DFT results

[r2SCAN+rVV10] Cl-terminated Si(111) (one Cl per top Si atom) with 7.8 Cl per nm² replaced by F, removal of one surface atom as SiF2(g), in-plane supercell area: 1.15 nm2 (remark: not checked against measurements; an upper bound): ΔE_removal at the most favorable site found, with any ligands drawn from the surface = 5.18 eV
[RPBE//r2SCAN+rVV10] fluorinated rutile-type TiO2(110) (restructured, F in on-top and bridging positions) after a surface uptake of 3.5 HF nm⁻², removal of one surface atom as H2O(g), in-plane supercell area: 1.15 nm2 (remark: not checked against measurements; a rebuilt layer, which a real surface needn't reach; an upper bound; sensitive to the slab's thickness): ΔE_removal at the most favorable site found, with any ligands drawn from the surface = 0.51 eV